When Pt2W (I4/mmm) is calculated with TPSS (remark: doubtful: it includes the strain energy of another functional's geometry), the formation enthalpy is -0.2 eV/atom.
We ran MACE-MPA-0 (machine-learned potential) on CuPdLa2 (P4/mmm) (remark: without LO-TO splitting) and found that its highest phonon wavenumber at q = 0 (without LO–TO splitting) is 90 cm⁻¹.
We ran MACE-MPA-0 (machine-learned potential) on CdZn3S3Te (P3m1) (at 0.5 GPa) and found that its mean atomic volume is 24 Å³/atom.
When CoIrTiGe (I-4m2) is calculated with SG4, the mean atomic volume is 13 Å³/atom.
When NbTaLu2O8 (I-4) is calculated with N12, the effective mass of electrons is 3.17 m_e.
When PdNi2S4 (Cmmm) is calculated with PBEsol+DMFT, the maximum long-time d-shell magnetic moment in the paramagnetic phase is 0.245 μB, the instantaneous d-shell moment (maximum over sites) is 1.093 μB and the quasiparticle mass renormalisation is 1.491.
We ran rSCAN on Pt2Zr3 (P-3m1) and found that its formation enthalpy is -0.8 eV/atom.
We ran AM05 on α-FeBiO3 (-1% isotropic strain within the (10-10) plane) and found that its magnetization M is 0.0 μB per atom. When FeBiO3 (perovskite) is measured, the saturation moment per atom is 0.01 μB (in a saturating field, 5 K, weak ferromagnetism of canted antiferromagnet, epitaxial film, SQUID magnetometry).
We ran HSE06+D3(BJ) on laitakarite (Bi4Se3) and found that its computed Eg is 0.0 eV.
When ZnPb4S5 (I4) is calculated with LDA, the hole conductivity effective mass (directional harmonic mean) is 0.397 m_e.
We ran HSE06 on In2AlGaSe4 (Cm) and found that its ρ is 4.716 g/cc, its mean distance to the closest neighbouring atom is 2.550 angstrom, its lattice parameter a is 6.367 angstrom, its b is 12.73 angstrom, its lattice constant c is 6.396 angstrom and its lattice parameter β (conventional cell) is 119.2 °.
We ran LC-ωPBE on AgInGeTe2S2 (C2) and found that its computed Eg is 5.9 eV.